Calculated properties

Ta2NbMoB4 (Amm2), neutral vacant B site (site 1 of 3), 24-atom cell by r²SCAN → maximum host-atom displacement 0.065 Å
HfPtPd2Te8 (P3m1), neutral Pd interstitial, 36-atom cell by r²SCAN → maximum host-atom displacement 0.200 Å
ordered In0.8Al0.2P0.2Sb0.8 (Cm), neutral interstitial Cu atom, 30-atom cell by r²SCAN → maximum host-atom displacement 0.126 Å
Ta3NbW2C3 (P3m1), neutral Ta interstitial, 36-atom cell by r²SCAN → maximum host-atom displacement 0.261 Å